First-principles data

r²SCAN run on ScTiB4 [P6/mmm], (11-24) surface finished: work function = 3.94 eV
r2SCAN+rVV10 run on RaTiS3 [P63/mmc], (10-10) surface finished: work function = 4.28 eV
r²SCAN run on tetragonal MgIn [I4_1/a, No. 88], (130) facet finished: work function = 3.95 eV
r²SCAN run on hexagonal MgTa2N3 [P6_3/mcm, No. 193], (11-22) facet finished: work function = 3.87 eV
GGA-PBEsol run on LiDy2Rh [Fm-3m], (311) surface finished: work function = 2.99 eV
r²SCAN run on monoclinic CoNiP6 [C2/m, No. 12], (010) facet, spin-restricted finished: work function = 5.29 eV
r²SCAN run on NbW3 [Pm-3n], (110) surface finished: work function = 4.60 eV
r²SCAN run on Rh3Sn2Bi [P6/mmm], (10-10) surface finished: work function = 4.15 eV
r²SCAN run on YMnCo4 [I-4m2], (110) surface finished: work function = 4.03 eV
r²SCAN run on YTh4N5 [R-3m], (10-17) surface finished: work function = 2.29 eV
r²SCAN run on hexagonal Mo2GeSi [P-6m2, No. 187], (11-23) facet finished: work function = 4.19 eV
r2SCAN+rVV10 run on trigonal Bi2In2Te5 [P-3m1, No. 164], (0001) facet finished: work function = 5.02 eV
GGA-PBEsol run on monoclinic ScHfB4 [C2/m, No. 12], (001) facet finished: work function = 4.02 eV
r²SCAN run on Pt3B2 [R-3c], (0001) surface finished: work function = 5.18 eV
r2SCAN+rVV10 run on cubic Sc2Cd2O [Fd-3m, No. 227], (110) facet finished: work function = 3.09 eV
r2SCAN+D4 run on triclinic Lu2Hg9Ge4F24 [P-1, No. 2], (001) facet finished: work function = 4.70 eV
r²SCAN run on Os4AlSi3 [P4/mmm], (110) surface finished: work function = 5.11 eV
GGA-PBEsol run on Zr9S2 [P21/c], (010) surface finished: work function = 3.46 eV
r²SCAN run on rhombohedral KYHf2N4 [R-3m, No. 166], (0001) facet finished: work function = 1.57 eV
GGA-PBEsol run on orthorhombic BaAg8 [Cmcm, No. 63], (010) facet finished: work function = 3.56 eV
r²SCAN run on LiPd2Ga [P63/mmc], (10-13) surface finished: work function = 4.07 eV
r²SCAN run on rhombohedral Ni2Be3Si [R-3m, No. 166], (11-20) facet, spin-restricted finished: work function = 5.07 eV
r2SCAN+rVV10 run on tetragonal Pt8Te [I4/mmm, No. 139], (112) facet finished: work function = 5.03 eV
r²SCAN run on trigonal HfNb4Mo [P-3m1, No. 164], (11-20) facet finished: work function = 4.49 eV